Q: What does r2SCAN give for the triclinic Ag2S2O7(010) surface [No. 2] (outermost layer O, subsurface O)?
A: The perpendicular relaxation of the outermost oxygen atoms away from the slab's central plane is 0.12 Å.

Task: estimate the r²SCAN+rVV10 result for the monoclinic PdTe2O5(110) surface [No. 15] (outermost layer Te (out of TeO2), subsurface O, 2 O (out of TeO2) and Te).
Answer: perpendicular relaxation of the outermost tellurium atoms away from the slab's central plane -0.21 Å

Task: estimate the r2SCAN result for the Co2Si-type Ni2Ge(100) surface (outermost layer Ni, subsurface Ni and Ge).
Answer: perpendicular relaxation of the outermost nickel atoms away from the slab's central plane -0.28 Å

Task: estimate the r2SCAN result for the orthorhombic CoMo3B3(001) surface [No. 63] (outermost layer half a plane of Co, subsurface MoB).
Answer: perpendicular relaxation of the outermost cobalt atoms away from the slab's central plane -0.20 Å

Task: estimate the r2SCAN result for the orthorhombic Ga2Lu(001) surface [No. 74] (outermost layer Lu, subsurface 2 Ga).
Answer: perpendicular relaxation of the outermost lutetium atoms away from the slab's central plane -0.23 Å

Q: What does r²SCAN+U give for the monoclinic CrFeY2O6(010) surface [No. 14] (outermost layer 2 O, subsurface Y)?
A: The perpendicular relaxation of the outermost oxygen atoms away from the slab's central plane is -0.23 Å.

Q: What does r2SCAN give for the (103) surface of SrCo2Ge2 [I4/mmm] (ending in Co over Ge)?
A: The perpendicular relaxation of the outermost cobalt atoms away from the slab's central plane is -0.44 Å.

Q: What does r2SCAN give for the (001) face of dmitryivanovite (Al2CaO4) (outermost layer O, subsurface 2 O)?
A: The perpendicular relaxation of the outermost oxygen atoms away from the slab's central plane is -0.32 Å.

Q: What does r²SCAN+rVV10 give for the (001) surface of BaLaBi2S6 [P21/c] (ending in Bi (out of BiS) over S, S (out of BiS), Ba, S, LaS, S, Bi, S, S, Bi, S, LaS, S, Ba and BiS)?
A: The perpendicular relaxation of the outermost bismuth atoms away from the slab's central plane is 0.05 Å.

Task: estimate the r²SCAN+rVV10 result for the monoclinic Nb2SiTe4(001) surface [No. 14] (outermost layer 2 Te, subsurface Nb2Si).
Answer: perpendicular relaxation of the outermost tellurium atoms away from the slab's central plane 0.00 Å

Task: estimate the r²SCAN+rVV10 result for the NaCl-type YTe(111) surface (outermost layer half a plane of Te, subsurface Y).
Answer: perpendicular relaxation of the outermost tellurium atoms away from the slab's central plane -0.01 Å

Q: What does r²SCAN+rVV10 give for the trigonal Sb2Te3(0001) surface [No. 164] (outermost layer Te, subsurface Sb)?
A: The perpendicular relaxation of the outermost tellurium atoms away from the slab's central plane is -0.01 Å.

Task: estimate the r2SCAN result for the (001) surface of Ba2Ca3Mg2 [Cmmm] (ending in half a plane of CaMg2 over Ba2Ca2).
Answer: perpendicular relaxation of the outermost calcium atoms away from the slab's central plane -0.02 Å and perpendicular relaxation of the outermost magnesium atoms away from the slab's central plane 0.01 Å

Task: estimate the r2SCAN result for the (010) surface of CuScW2O8 [P-1] (ending in half a plane of Cu over O).
Answer: perpendicular relaxation of the outermost copper atoms away from the slab's central plane -0.01 Å

Task: estimate the r2SCAN result for the orthorhombic Co2YAsN(112) surface [No. 63] (outermost layer CoAs, subsurface YCo).
Answer: perpendicular relaxation of the outermost arsenic atoms away from the slab's central plane 0.27 Å and perpendicular relaxation of the outermost cobalt atoms away from the slab's central plane -0.33 Å

Q: What does r2SCAN give for the (012) surface of CoNi3Si4 [P21/m] (ending in 4 Si over CoNi3)?
A: The perpendicular relaxation of the outermost silicon atoms away from the slab's central plane is -0.21 Å.

Q: What does r2SCAN give for the (101) surface of Al2GeSe [I-42d] (ending in half a plane of Al over Se)?
A: The perpendicular relaxation of the outermost aluminum atoms away from the slab's central plane is -0.69 Å.

Q: What does r²SCAN+rVV10 give for the orthorhombic TlF(201) surface [No. 57] (outermost layer Tl, subsurface F)?
A: The perpendicular relaxation of the outermost thallium atoms away from the slab's central plane is -0.06 Å.

Task: estimate the r2SCAN result for the double perovskite ReNiSr2O6(101) surface (outermost layer half a plane of Ni, subsurface O).
Answer: perpendicular relaxation of the outermost nickel atoms away from the slab's central plane -0.61 Å

Q: What does r²SCAN+rVV10 give for the (100) surface of Ba2AlS4 [P-1] (ending in S over AlS)?
A: The perpendicular relaxation of the outermost sulfur atoms away from the slab's central plane is -0.06 Å.

Q: What does r2SCAN give for the cubic Pd4LaSr(100) surface [No. 216] (outermost layer half a plane of La, subsurface 2 Pd)?
A: The perpendicular relaxation of the outermost lanthanum atoms away from the slab's central plane is -0.55 Å.

Task: estimate the r2SCAN result for the tetragonal Sn2PtIrSr(100) surface [No. 129] (outermost layer Sn2PtIrSr, subsurface Sn2PtIrSr).
Answer: perpendicular relaxation of the outermost strontium atoms away from the slab's central plane -0.19 Å, perpendicular relaxation of the outermost iridium atoms away from the slab's central plane -0.10 Å and perpendicular relaxation of the outermost platinum atoms away from the slab's central plane -0.31 Å

Task: estimate the r2SCAN result for the cubic spinel Al2ZnS4(311) surface (outermost layer half a plane of Al, subsurface 3 S).
Answer: perpendicular relaxation of the outermost aluminum atoms away from the slab's central plane -0.87 Å

Q: What does r2SCAN give for the tetragonal TiYGe(001) surface [No. 139] (outermost layer Y, subsurface Ge)?
A: The perpendicular relaxation of the outermost yttrium atoms away from the slab's central plane is -0.12 Å.

Q: What does r2SCAN give for the orthorhombic InCuS2(010) surface [No. 33] (outermost layer S, subsurface CuIn)?
A: The perpendicular relaxation of the outermost sulfur atoms away from the slab's central plane is -0.01 Å.

Q: What does r2SCAN give for the tetragonal Pt5MgGe(100) surface [No. 123] (outermost layer half a plane of MgPt2, subsurface Pt3Ge)?
A: The perpendicular relaxation of the outermost magnesium atoms away from the slab's central plane is -0.09 Å and the perpendicular relaxation of the outermost platinum atoms away from the slab's central plane is -0.09 Å.

Task: estimate the r2SCAN result for the orthorhombic In2Ca3P4(110) surface [No. 58] (outermost layer P, subsurface In, Ca and P).
Answer: perpendicular relaxation of the outermost phosphorus atoms away from the slab's central plane -0.20 Å

Q: What does r²SCAN+U give for the farringtonite-type Co3P2O8(011) surface [No. 14] (outermost layer O (out of PO), subsurface Co, O, P (out of PO) and O)?
A: The perpendicular relaxation of the outermost oxygen atoms away from the slab's central plane is -0.15 Å.

Task: estimate the r²SCAN+rVV10 result for the triclinic PtPS4(101) surface [No. 2] (outermost layer S, subsurface S and 2 S).
Answer: perpendicular relaxation of the outermost sulfur atoms away from the slab's central plane 0.03 Å

Task: estimate the r2SCAN result for the (110) surface of TiFeIrIn [F-43m] (ending in TiFeIrIn over TiFeIrIn).
Answer: perpendicular relaxation of the outermost iron atoms away from the slab's central plane -0.14 Å, perpendicular relaxation of the outermost iridium atoms away from the slab's central plane -0.17 Å, perpendicular relaxation of the outermost titanium atoms away from the slab's central plane -0.15 Å and perpendicular relaxation of the outermost indium atoms away from the slab's central plane 0.43 Å

Task: estimate the r2SCAN result for the monoclinic LaP5(001) surface [No. 11] (outermost layer La, subsurface P).
Answer: perpendicular relaxation of the outermost lanthanum atoms away from the slab's central plane -1.24 Å

Task: estimate the r2SCAN result for the orthorhombic AuMgCa(001) surface [No. 62] (outermost layer Ca, subsurface Au).
Answer: perpendicular relaxation of the outermost calcium atoms away from the slab's central plane -0.04 Å